- a-InZnO (In:Zn = 5:1), O atom (bonded to 3 In; 3.35 Å from the defect) at an O vacancy holding one H (charge +1; as H on metal; the missing O was bonded to 2 In and 2 Zn; nearest metals Zn at 1.9 Å, In at 2.2 Å, In at 2.3 Å, Zn at 2.7 Å and In at 3.8 Å): HSE06 on r2SCAN geometries (remark: such values missed their lab check; a learned potential made the glass) quadrupole coupling C_Q of ¹⁷O 5.51 MHz
- In-Ga-Zn oxide (amorphous, 1:2:1 metal atomic ratio), O atom (bonded to 1 Ga and 2 Zn; to 1 In, 1 Ga and 2 Zn without the defect; 2.48 Å from the defect) at an O vacancy (charge +2; the missing O was bonded to 2 In, 1 Ga and 1 Zn; nearest metals Ga at 2.1 Å, In at 2.3 Å, Zn at 2.6 Å, In at 3.1 Å and Zn at 3.3 Å): HSE06 on r2SCAN geometries (remark: such values missed their lab check; a learned potential made the glass) quadrupole coupling C_Q of ¹⁷O 3.79 MHz
- In-Ga-Zn oxide (amorphous, 5:1:6 metal atomic ratio), O atom (neighbours Zn at 2.01 Å (which has 4 O), In at 2.09 Å (4 O), In at 2.24 Å (5 O), In at 2.28 Å (6 O); 2.61 Å from the defect) at an O vacancy (charge 0; the missing O was bonded to 3 In and 1 Zn; nearest metals Zn at 1.6 Å, In at 2.1 Å, In at 2.3 Å, In at 2.8 Å and In at 2.9 Å): LAK on r2SCAN geometries (remark: such values missed their lab check; a learned potential made the glass) quadrupole coupling C_Q of ¹⁷O 2.81 MHz, field-gradient asymmetry η 0.87
- amorphous In-Ga oxide (In:Ga = 1:2), O atom (bonded to 1 In and 2 Ga; 1.59 Å from the defect) at interstitial H (charge -1; as a hydroxyl; nearest metals Ga at 2.5 Å, Ga at 2.5 Å, Ga at 2.5 Å, Ga at 2.6 Å and In at 2.8 Å): HSE06 on r2SCAN geometries (remark: such values missed their lab check; a learned potential made the glass; metals trap two of the electrons, and in HSE06 such forms are almost never as stable as charge +1; includes a lasting rearrangement of the glass) quadrupole coupling C_Q of ¹⁷O -4.30 MHz
- a-InZnO (In:Zn = 1:1), O atom (bonded to 3 In and 1 Zn at 2.09 to 2.19 Å), quenched structure 6, no defects: r²SCAN (remark: such values missed their lab check; a learned potential made the glass) quadrupole coupling C_Q of ¹⁷O 1.31 MHz, field-gradient asymmetry η 0.06
- In-Ga-Zn oxide (amorphous, 1:3:6 metal atomic ratio), O atom (bonded to 2 In and 2 Zn; 3.72 Å from the defect) at an O vacancy (charge 0; the missing O was bonded to 3 In and 1 Zn; nearest metals In at 2.0 Å, Zn at 2.4 Å, In at 2.5 Å, In at 2.5 Å and In at 3.0 Å): LAK on r2SCAN geometries (remark: such values missed their lab check; a learned potential made the glass; it may ionize in a larger cell) quadrupole coupling C_Q of ¹⁷O -2.03 MHz
- amorphous InGaZnO4 (a-InGaZnO4), O atom (bonded to 3 In and 1 Ga; 3.39 Å from the defect) at an O vacancy holding one H (charge -1; as H on metal; the missing O was bonded to 1 In, 1 Ga and 1 Zn; nearest metals Ga at 1.7 Å, Zn at 1.7 Å, In at 2.4 Å, Ga at 2.6 Å and In at 2.9 Å): r²SCAN (remark: such values missed their lab check; a learned potential made the glass; it may ionize in a larger cell; metals trap two of the electrons, and in HSE06 such forms are almost never as stable as charge +1; the sign means little, as η is near 1) quadrupole coupling C_Q of ¹⁷O -2.25 MHz, field-gradient asymmetry η 0.97
- a-InGaO (In:Ga = 3:1), O atom (bonded to 3 In and 1 Ga at 1.87 to 2.17 Å), quenched structure 5, no defects: HSE06 on r2SCAN geometries (remark: such values missed their lab check; a learned potential made the glass) quadrupole coupling C_Q of ¹⁷O 1.94 MHz
- In-Ga-Zn oxide (amorphous, 3:1:1 metal atomic ratio), O atom (bonded to 2 In and 2 Zn at 1.91 to 2.20 Å), quenched structure 8, no defects: r²SCAN (remark: such values missed their lab check; a learned potential made the glass) quadrupole coupling C_Q of ¹⁷O 2.74 MHz, field-gradient asymmetry η 0.68
- amorphous In2O3 (a-In2O3), O atom (neighbours In at 2.10 Å (which has 5 O), In at 2.18 Å (5 O), In at 2.19 Å (3 O), In at 2.29 Å (5 O); 2.51 Å from the defect) at an O vacancy holding two H (charge 0; as two H on metals; the missing O was bonded to 4 In; nearest metals In at 2.1 Å, In at 2.2 Å, In at 2.4 Å, In at 2.9 Å and In at 3.9 Å): LAK on r2SCAN geometries (remark: such values missed their lab check; a learned potential made the glass) quadrupole coupling C_Q of ¹⁷O 1.49 MHz, field-gradient asymmetry η 0.77
- In-Ga-Zn oxide (amorphous, 2:1:2 metal atomic ratio), O atom (bonded to 1 In, 1 Ga and 2 Zn at 1.87 to 2.57 Å), quenched structure 6, no defects: HSE06 on r2SCAN geometries (remark: such values missed their lab check; a learned potential made the glass) quadrupole coupling C_Q of ¹⁷O -2.92 MHz
- a-GaZnO (Ga:Zn = 1:1), O atom (bonded to 2 Ga and 1 Zn; 2.93 Å from the defect) at an O vacancy holding two H (charge +2; as one H on metal and a hydroxyl; the missing O was bonded to 2 Ga and 1 Zn; nearest metals Ga at 1.9 Å, Ga at 1.9 Å, Ga at 3.5 Å, Zn at 3.8 Å and Ga at 3.8 Å): LAK on r2SCAN geometries (remark: such values missed their lab check; a learned potential made the glass; includes a lasting rearrangement of the glass) quadrupole coupling C_Q of ¹⁷O 5.28 MHz
- a-GaZnO (Ga:Zn = 1:5), O atom (bonded to 4 Zn; 3.26 Å from the defect) at an O vacancy holding two H (charge 0; as two H on metals; the missing O was bonded to 4 Zn; nearest metals Zn at 2.0 Å, Zn at 2.1 Å, Zn at 2.4 Å, Zn at 2.8 Å and Zn at 2.9 Å): LAK on r2SCAN geometries (remark: such values missed their lab check; a learned potential made the glass; includes a lasting rearrangement of the glass) quadrupole coupling C_Q of ¹⁷O 1.87 MHz
- In-Ga-Zn oxide (amorphous, 4:1:1 metal atomic ratio), O atom (bonded to 2 In and 1 Ga at 1.79 to 2.20 Å), quenched structure 7, no defects: r²SCAN (remark: such values missed their lab check; a learned potential made the glass) quadrupole coupling C_Q of ¹⁷O 3.83 MHz, field-gradient asymmetry η 0.39
- a-InZnO (In:Zn = 2:1), O atom (bonded to 2 In and 2 Zn; 3.86 Å from the defect) at an O vacancy with one H 3.8 Å away (charge -1; as H on metal; the missing O was bonded to 3 In and 1 Zn; the metals nearest to the vacant site are Zn at 1.8 Å, In at 1.8 Å, In at 2.2 Å, Zn at 2.9 Å and In at 3.2 Å): LAK on r2SCAN geometries (remark: such values missed their lab check; a learned potential made the glass; it may ionize in a larger cell; metals trap two of the electrons, and in HSE06 such forms are almost never as stable as charge +1) quadrupole coupling C_Q of ¹⁷O 2.19 MHz
- In-Ga-Zn oxide (amorphous, 2:3:1 metal atomic ratio), O atom (bonded to 1 In, 2 Ga and 1 Zn; 2.51 Å from the defect) at an O vacancy holding one H (charge -1; as H on metal; the missing O was bonded to 2 In, 1 Ga and 1 Zn; nearest metals In at 1.7 Å, Zn at 2.2 Å, Ga at 2.3 Å, In at 3.1 Å and Ga at 3.4 Å): LAK on r2SCAN geometries (remark: such values missed their lab check; a learned potential made the glass; it may ionize in a larger cell; metals trap two of the electrons, and in HSE06 such forms are almost never as stable as charge +1) quadrupole coupling C_Q of ¹⁷O 2.06 MHz
- In-Ga-Zn oxide (amorphous, 1:1:4 metal atomic ratio), O atom (bonded to 2 In, 1 Ga and 1 Zn; 3.54 Å from the defect) at an O vacancy with one H 4.2 Å away (charge -1; as H on metal; the missing O was bonded to 1 In and 3 Zn; the metals nearest to the vacant site are Ga at 1.5 Å, In at 1.8 Å, Zn at 2.5 Å, Zn at 2.6 Å and Zn at 3.3 Å): LAK on r2SCAN geometries (remark: such values missed their lab check; a learned potential made the glass; metals trap two of the electrons, and in HSE06 such forms are almost never as stable as charge +1) quadrupole coupling C_Q of ¹⁷O 2.63 MHz
- a-InZnO (In:Zn = 1:5), O atom (bonded to 1 In and 3 Zn; 3.60 Å from the defect) at interstitial H (charge +1; as a hydroxyl; nearest metals Zn at 2.2 Å, Zn at 2.3 Å, Zn at 2.5 Å, Zn at 2.8 Å and Zn at 2.9 Å): r²SCAN (remark: such values missed their lab check; a learned potential made the glass) quadrupole coupling C_Q of ¹⁷O 1.59 MHz, field-gradient asymmetry η 0.45
- a-InZnO (In:Zn = 1:2), O atom (bonded to 2 In and 2 Zn; to 2 In and 3 Zn without the defect; 3.40 Å from the defect) at interstitial H (charge +1; as a hydroxyl; nearest metals Zn at 2.3 Å, Zn at 2.5 Å, Zn at 2.5 Å, In at 2.6 Å and Zn at 2.7 Å): LAK on r2SCAN geometries (remark: such values missed their lab check; a learned potential made the glass; the sign means little, as η is near 1) quadrupole coupling C_Q of ¹⁷O -2.48 MHz
- amorphous Ga2O3 (a-Ga2O3), O atom (bonded to 3 Ga; to 4 Ga without the defect; 2.30 Å from the defect) at an O vacancy holding one H (charge +1; as H on metal; the missing O was bonded to 3 Ga; nearest metals Ga at 1.9 Å, Ga at 2.1 Å, Ga at 2.1 Å, Ga at 3.0 Å and Ga at 3.2 Å): r²SCAN (remark: such values missed their lab check; a learned potential made the glass) quadrupole coupling C_Q of ¹⁷O 4.41 MHz, field-gradient asymmetry η 0.10
- In-Ga-Zn oxide (amorphous, 1:3:2 metal atomic ratio), O atom (bonded to 1 Ga and 2 Zn; 3.27 Å from the defect) at an O vacancy with one H 2.1 Å away (charge -1; as H on metal; the missing O was bonded to 1 In, 1 Ga and 1 Zn; the metals nearest to the vacant site are Zn at 1.5 Å, Ga at 1.6 Å, In at 2.4 Å, Ga at 3.1 Å and Zn at 3.3 Å): r²SCAN (remark: such values missed their lab check; a learned potential made the glass; the structure isn't a minimum in HSE06; metals trap two of the electrons, and in HSE06 such forms are almost never as stable as charge +1; the sign means little, as η is near 1) quadrupole coupling C_Q of ¹⁷O -3.52 MHz, field-gradient asymmetry η 1
- a-InGaO (In:Ga = 1:5), O atom (bonded to 3 Ga; 3.99 Å from the defect) at interstitial H (charge -1; as a hydroxyl; nearest metals Ga at 2.4 Å, Ga at 2.6 Å, Ga at 2.7 Å, Ga at 2.7 Å and Ga at 2.8 Å): r²SCAN (remark: such values missed their lab check; a learned potential made the glass; metals trap two of the electrons, and in HSE06 such forms are almost never as stable as charge +1) quadrupole coupling C_Q of ¹⁷O 5.67 MHz, field-gradient asymmetry η 0.29
- In-Ga-Zn oxide (amorphous, 5:1:3 metal atomic ratio), O atom (bonded to 1 Ga and 2 Zn at 1.81 to 2.01 Å), quenched structure 6, no defects: HSE06 on r2SCAN geometries (remark: such values missed their lab check; a learned potential made the glass) quadrupole coupling C_Q of ¹⁷O 3.28 MHz
- a-InGaO (In:Ga = 2:1), O atom (bonded to 3 In and 1 Ga; 2.74 Å from the defect) at an O vacancy (charge 0; the missing O was bonded to 3 In and 1 Ga; nearest metals In at 2.0 Å, In at 2.1 Å, In at 2.1 Å, Ga at 2.3 Å and Ga at 4.0 Å): HSE06 on r2SCAN geometries (remark: such values missed their lab check; a learned potential made the glass; it may ionize in a larger cell) quadrupole coupling C_Q of ¹⁷O 2.88 MHz
- amorphous In-Ga-Zn oxide (In:Ga:Zn = 3:2:1), O atom (bonded to 1 In, 1 Ga and 1 Zn at 1.82 to 2.23 Å), defect-free, quenched sample 7: HSE06 on r2SCAN geometries (remark: such values missed their lab check; a learned potential made the glass) quadrupole coupling C_Q of ¹⁷O -3.71 MHz
- In-Ga-Zn oxide (amorphous, 1:4:1 metal atomic ratio), O atom (bonded to 3 Ga and 1 Zn; 3.13 Å from the defect) at an O vacancy (charge 0; the missing O was bonded to 1 In, 2 Ga and 1 Zn; nearest metals Ga at 1.5 Å, Zn at 1.7 Å, Ga at 2.3 Å, In at 2.3 Å and Ga at 3.5 Å): HSE06 on r2SCAN geometries (remark: such values missed their lab check; a learned potential made the glass; the sign means little, as η is near 1) quadrupole coupling C_Q of ¹⁷O 3.22 MHz
- amorphous In-Zn oxide (In:Zn = 1:3), O atom (bonded to 3 In and 1 Zn; 3.77 Å from the defect) at an O vacancy with one H 3.4 Å away (charge -1; as H on metal; the missing O was bonded to 3 In and 1 Zn; the metals nearest to the vacant site are In at 1.7 Å, Zn at 2.0 Å, Zn at 2.2 Å, Zn at 2.7 Å and Zn at 3.0 Å): HSE06 on r2SCAN geometries (remark: such values missed their lab check; a learned potential made the glass; it may ionize in a larger cell; metals trap two of the electrons, and in HSE06 such forms are almost never as stable as charge +1; the sign means little, as η is near 1) quadrupole coupling C_Q of ¹⁷O -3.98 MHz
- amorphous In-Ga-Zn oxide (In:Ga:Zn = 1:1:2), O atom (bonded to 1 In, 1 Ga and 1 Zn; 2.75 Å from the defect) at an O vacancy (charge +2; the missing O was bonded to 1 Ga and 3 Zn; nearest metals Zn at 2.2 Å, Zn at 2.3 Å, Zn at 2.3 Å, Ga at 2.7 Å and Zn at 3.2 Å): HSE06 on r2SCAN geometries (remark: such values missed their lab check; a learned potential made the glass) quadrupole coupling C_Q of ¹⁷O 3.41 MHz
- In-Ga-Zn oxide (amorphous, 10:1:1 metal atomic ratio), O atom (bonded to 4 In at 2.05 to 2.29 Å), quenched structure 6, no defects: r²SCAN (remark: such values missed their lab check; a learned potential made the glass) quadrupole coupling C_Q of ¹⁷O 1.58 MHz, field-gradient asymmetry η 0.74
- a-InGaO (In:Ga = 1:1), O atom (bonded to 1 In and 2 Ga; 2.68 Å from the defect) at an O vacancy holding one H (charge -1; as H on metal; the missing O was bonded to 3 In and 1 Ga; nearest metals Ga at 1.5 Å, In at 2.4 Å, In at 2.4 Å, In at 2.5 Å and Ga at 3.6 Å): LAK on r2SCAN geometries (remark: such values missed their lab check; a learned potential made the glass; it may ionize in a larger cell; metals trap two of the electrons, and in HSE06 such forms are almost never as stable as charge +1) quadrupole coupling C_Q of ¹⁷O 4.53 MHz
- In-Ga-Zn oxide (amorphous, 2:1:3 metal atomic ratio), O atom (bonded to 4 Zn; 3.62 Å from the defect) at interstitial H (charge -1; as a hydroxyl; nearest metals Zn at 2.1 Å, Zn at 2.3 Å, Zn at 2.4 Å, In at 2.5 Å and In at 2.7 Å): r²SCAN (remark: such values missed their lab check; a learned potential made the glass; the structure isn't a minimum in HSE06; metals trap two of the electrons, and in HSE06 such forms are almost never as stable as charge +1; includes a lasting rearrangement of the glass) quadrupole coupling C_Q of ¹⁷O 3.02 MHz, field-gradient asymmetry η 0.77
- a-GaZnO (Ga:Zn = 1:2), O atom (bonded to 1 Ga and 2 Zn; 2.69 Å from the defect) at interstitial H (charge -1; as H on metal; nearest metals Zn at 1.6 Å, Zn at 1.6 Å, Ga at 3.0 Å, Zn at 3.5 Å and Zn at 3.6 Å): HSE06 on r2SCAN geometries (remark: such values missed their lab check; a learned potential made the glass; usually not the lowest form at this charge; includes a lasting rearrangement of the glass) quadrupole coupling C_Q of ¹⁷O 4.90 MHz